DFT results

As3In7P2Sb2 in R3m by GGA-PBEsol => bulk modulus K 53 GPa
La2ZnCd in Pmm2 by PET-MAD-S 1.6 (machine-learned potential) => E_form -0.32 eV per atom